Simulation summary

crystal, space group, case, functional, remark, result
WCr2PtN, P4/mmm, "neutral Cr-on-W antisite, 40-atom cell, from the pure elements", MACE-MPA-0 (machine-learned potential), -, formation enthalpy -0.1 eV
Sn2Si4CGe5, R3, "neutral Si vacancy (next to 4 Ge), 24-atom cell", r²SCAN, -, electronic DOS in a window of about ±0.4 eV centered on the Fermi energy 0.236 states/eV per atom
alpha-CTa2, #164, "neutral B_{i} center, 27-atom cell, Ta-rich", GGA-PBEsol, -, formation enthalpy -0.2 eV
tetragonal CrRh2Co intermetallic, #139, -, GGA-PBEsol, doubtful, lowest optical-branch frequency at the BZ center (negative for an imaginary mode) 147.1 cm^-1
CeCoC2, Cc, "(010) surface, 13.0 Å film", SevenNet-0 (machine-learned potential), -, surface energy γ 1.3 J/m2
trigonal Hf3Pt2NiAl3 intermetallic, #157, -, GGA-PBEsol, -, electronic DOS in a window of about ±0.4 eV centered on the Fermi energy 0.370 states/eV per atom
CuAu-type NbIr (101) surface, -, 6.9 Å film, r2SCAN+SOC, doubtful: it includes the strain energy of another functional's geometry, surface energy γ 2.5 J/m2
SrNiF6, R-3m, "(11-20) surface, 10.7 Å film", HSE, -, ionization potential 10.8 eV
monoclinic TlAlI4 (thallium aluminum iodide), #14, "Te_{I} center (site 1 of 4), 1 in 16", GGA-PBEsol, -, calculated maximum bandgap in the neighbourhood of the Fermi energy 1.994 eV; calculated E_gap (HOMO-LUMO) 0.388 eV
tetragonal UCu4Al8 intermetallic, #139, "Mn_{Cu} center, 1 in 8", MACE-MPA-0 (machine-learned potential), -, energy of substitution -0.3 eV
tetragonal CdGa2O4 (cadmium gallium oxide), #111, -, r²SCAN, -, lattice constant a 4.336 Å; unit-cell parameter c 5.230 Å
trigonal Sc9In3O2 (scandium indium oxide), #164, "Br_{O} center, 1 in 4", SG4, -, electronic DOS in a window of about ±0.4 eV centered on the Fermi energy 0.920 states/eV per atom